Simulation summary

CuI (#164) | r2SCAN+rVV10 | DOS effective mass of electrons m_de: 0.25 mₑ | m*_e along the lightest axis: 0.18 mₑ | largest principal value of the conduction-band effective mass tensor: 0.31 mₑ | energy separation to the next conduction band at the CBM: 1.42 eV | DOS effective mass m_d* for holes: 3.87 mₑ | smallest principal effective mass of holes: 1.99 mₑ; vs experiment: CuI (F-43m): electron mass = 0.33 m_e; CuI (γ, F-43m): hole mass = 1.4 m_e
MgAlSiN3 (#9) | PBEsol | theoretical density: 3.17 g/cm3
CaMg2Bi2 (P-3m1) | r2SCAN+rVV10 | ε(0): 16.7
Na2MgF4 (#55) | r2SCAN+rVV10 | theoretical density: 3.01 g/cm3 | energy above the lowest-energy combination of other phases: 14 meV/atom | cohesive energy per atom: 4.46 eV/atom